First-principles data

SiO2 on 4H-SiC(11-20), C atom (bonded to 1 C at 1.57 Å and 3 Si at 1.93 to 1.95 Å; 1.7 Å from the defect's centre; 3.9 Å into the 4H-SiC from the interface) at a Si vacancy (charge +1; spin moment 1 μB; 5.3 Å into the 4H-SiC from the interface) in a stack | HSE06 ΔSCF (remark: atoms' shifts narrowly missed their lab check; one small model of the interface; the mean of any spin-split line; atoms move off their sites) | core-level C 1s binding-energy shift (relative to the mean line inside the 4H-SiC without the defect): 1.24 eV
zircon (ZrSiO₄), vacancy–phosphorus defect pair (VZr–PSi), charge 0, spin 1/2, about C1 symmetry, nucleus: Si with 4 O at 1.60 to 1.70 Å, 1.7 Å from the atom with the most spin | PBEsol on HSE06 geometries (remark: this charge is never the stable one) | net spin on the atom (in its Voronoi cell): -0.005 electrons
a-In-Zn-O (In:Zn = 1:1) containing an F_i defect, mean over sites | DD-PBE0 (remark: a learned potential made the glass; not checked against measurements; a lower hop is often missed; one hop doesn't show how mobile it is) | lowest single-hop barrier (charge -1, F moves to another place): 0.97 eV
Si₂H₆* → 2 SiH₃* at the Si-terminated tetragonal WSi₂(112) surface covered beforehand by 12.9 O per square nanometre, 1.24 nm² cell | harmonic transition-state theory on r²SCAN+rVV10//rev-vdW-DF2 (remark: the same calculation in rev-vdW-DF2 missed its lab check on clean surfaces' barriers; the surface itself rearranges; may include a further rebuilding of the surface; only an estimate, as no saddle converged) | log10 of the forward rate constant in s⁻¹ (200 °C): -19.9 | log10 of the forward rate constant in s⁻¹ (300 °C): -14.0 | log10 of the forward rate constant in s⁻¹ (400 °C): -9.9 | log10 of the backward rate constant in s⁻¹ (300 °C, per site at unit coverages): -11.5 | log10 of the reaction probability per collision from the gas (300 °C, if the layer doesn't block it): -24.9
hydroxylated α-Al₂O₃(0001) surface with 15.3 bridging OH groups per nm², C atom (in a molecule with no bond to the surface; bonded to 3 H and N; one of 4 alike) of intact adsorbed W(NtBu)2(NMe2)2, coverage 0.73 per nm² | r²SCAN on r²SCAN+rVV10 geometries | Bader charge of C (ground state): 0.32 e | Bader charge of C (with the core hole, counting its charge): -0.75 e | adsorbate's gain of Bader electrons with the core hole (which overstates the charge transfer): 0.06 | range of the initial-state C 1s shifts over the like atoms (highest less lowest): 0.22 eV
magnesium monoxide (MgO), nitrogen–gallium defect pair (NO–GaMg), charge +1, spin 1/2, about C2v symmetry, nucleus: O with 1 Ga at 2.06 Å and 5 Mg at 2.11 to 2.18 Å, 2.88 Å from the atom with the most spin, mean of 4 alike | PBEsol on HSE06 geometries | isotropic ¹⁷O hyperfine coupling a: 0.65 MHz | axial ¹⁷O hyperfine coupling b (A∥ = a + 2b): -2.72 MHz | quadrupole coupling eQVzz/h of ¹⁷O: -2.22 MHz | net spin on the atom (in its Voronoi cell): 0.014 electrons
amorphous In-Ga oxide (In:Ga = 1:5), H atom (neighbours Ga at 1.53 Å (which has 3 O), Ga at 1.93 Å (3 O); nearest O at 2.62 and 2.74 Å; H at 1.89 Å) at an O vacancy holding two H (charge 0; as two H on metals; the missing O was bonded to 1 In and 2 Ga; nearest metals Ga at 1.6 Å, Ga at 2.1 Å, In at 2.4 Å, Ga at 3.2 Å and Ga at 3.6 Å) | HSE06 on r²SCAN geometries (remark: such values missed their lab check, which had only other elements; a learned potential made the glass) | quadrupole coupling C_Q of ²H: 0.102 MHz | field-gradient asymmetry η: 0.06
iridium monosilicide (IrSi) (space group Pnma), copper diffusion by exchange with a vacancy, on Si's site, paired with a vacancy of Si, axes b < a < c | r2SCAN (remark: this method missed its lab check) | activation energy of diffusion at a fixed vacancy concentration: 0.44 eV